* Mo(CO)4(a) → Mo(CO)3(a) + CO(a) on the molybdenum (111) surface: RPBE//rev-vdW-DF2 E_a from the adsorbed reactant 0.01 eV
* the reaction Ru(CH2CHCHCH2)(PhEt)* → Ru(PhEt)* + CH2CHCHCH2* on Ru(0001) precovered with 7.5 NH per nm², 1.59 nm² cell, PhEt: ethylbenzene: r2SCAN+rVV10//rev-vdW-DF2 (remark: the same calculation in rev-vdW-DF2 missed its lab check on clean surfaces' barriers; a lower path may have been missed; only an estimate, as no saddle converged) E_a from the adsorbed reactant 1.72 eV, E_a,app (from the gas-phase reactant) 0.14 eV
* CCHCHCHCCH2CH2CO(a) → CCHCHCHCCHCH2CO(a) + H(a) on the Rh(211) facet: optB88-vdW//rev-vdW-DF2 (remark: the same calculation in rev-vdW-DF2 missed its lab check) E_a from the adsorbed reactant 0.56 eV
* the reaction SiH(CH3)3* → SiH(CH3)2* + CH3* on Ir(111): optB88-vdW//rev-vdW-DF2 (remark: the same calculation in rev-vdW-DF2 missed its lab check; it probably has a faster way to split) E_a from the adsorbed reactant 1.06 eV, E_a,app (from the gas-phase reactant) 0.52 eV